First-principles data

According to r²SCAN+rVV10, Bi2 Sn2 Te5 in P-3m1, No. 164 has a mean atomic volume of 34 Å³ per atom.
At the GFN1-xTB (tight binding) level, Be3 Mg1 Se1 Te3 in R3m, No. 160 (under uniaxial strain of -2.4% in the [0001] direction) shows a mean atomic volume of 22 Å³ per atom.
At the r2SCAN level, La3CuGa2 in P4/mmm shows a mean atomic volume of 26 Å³ per atom.
According to LDA, rock-salt GaSb has a mean atomic volume of 22 Å³ per atom.